DFT results

formula; system; theory; remark; ¹⁷O quadrupole coupling C_Q (eQV_zz/h) [MHz]; EFG tensor asymmetry
InGaZnO4 quenched into the amorphous state at 270 K ps⁻¹; "O atom (bonded to 2 In and 1 Zn; 2.80 Å from the defect) at an O vacancy (charge +2; the missing O was bonded to 3 In; nearest metals In at 2.3 Å, In at 2.5 Å, In at 2.7 Å, In at 3.2 Å and Ga at 3.5 Å)"; r2SCAN; "such values missed their lab check; a learned potential made the glass"; 3.08; 0.64